First-principles data

Rh$_3$Pd$_2$Ga$_3$ (Immm) | r2SCAN | DOS at the Fermi level: 0.64 per eV per atom